With binary-encounter-Bethe (BEB) theory on G0W0 levels//ωB97X-D3(BJ), we obtain for gaseous SbCl2(SMe) (name: dichloro(methanethiolato)antimony) (remark: not checked against measurements) an electron-impact total ionization cross section (TICS) at 70 eV of 18.5 Å², an electron-impact total ionization cross section (TICS) at 100 eV of 17.3 Å², an electron-impact total ionization cross section (TICS) at 200 eV of 13.0 Å², an electron-impact total ionization cross section (TICS) at 500 eV of 7.32 Å² and an electron-impact total ionization cross section (TICS) at 1000 eV of 4.35 Å².